Calculated properties

[LAK on r2SCAN geometries] InGaZnO4 with an amorphous structure, O atom (bonded to 2 In and 2 Zn; 3.91 Å from the defect) at interstitial H (charge +1; as a hydroxyl; nearest metals In at 2.4 Å, In at 2.7 Å, Zn at 2.8 Å, Ga at 2.8 Å and In at 2.9 Å) (remark: such values missed their lab check; a learned potential made the glass): ¹⁷O QCC (C_Q) = 1.37 MHz